{"formula": "cubic double perovskite Sr₂MnWO₆", "xc": "r2SCAN+U", "heat of formation [eV/atom]": -2.76}
{"formula": "La2CdAl3", "sg": "R-3m", "xc": "r2SCAN meta-GGA", "heat of formation [eV/atom]": -0.49}